MgZr2Sn (100) [I4/mmm], 4.3 Å film by r2SCAN meta-GGA => surface energy per unit area 1.37 J/m2
HgZn4S3Se2 (010) [Imm2], 7.9 Å film by Stillinger-Weber (force field) => surface energy per unit area 0.96 J/m2
SrMgZn2F8 (010) [Cmmm], 10.6 Å film by WC (remark: doubtful: it includes the strain energy of another functional's geometry) => surface energy per unit area 0.46 J/m2
CSi7 [C2/m], (100) surface, 3.7 Å film by MS-B86bl (remark: doubtful: it includes the strain energy of another functional's geometry) => surface energy per unit area 0.42 J/m2
Pb2SnSSe2 (010) [Imm2], 12.0 Å film by DFT (PBEsol) => surface energy per unit area 0.21 J/m2
MnCo4Ga5 (110) [P4/mmm], 5.9 Å film by HSE06 hybrid DFT (remark: doubtful: it includes the strain energy of another functional's geometry) => surface energy per unit area 0.84 J/m2
Cd3HgS3Se [Cm], (010) surface, 10.4 Å film by r2SCAN meta-GGA => surface energy per unit area 0.34 J/m2
AlB2-type titanium diboride (10-11) [P6/mmm], 12.1 Å film by HSE12s (remark: doubtful: it includes the strain energy of another functional's geometry) => surface energy per unit area 3.45 J/m2